Computed values

[PBEsol on rescaled r2SCAN geometries] Cu in Fm-3m, Zn-N pair (Zn on Cu's site and interstitial N), 108-site supercell, 4.02 Å apart, sharing 1 host neighbour, N beside 6 Cu (remark: not checked against measurements): pair binding energy (positive when binding is favorable) = 0.005 eV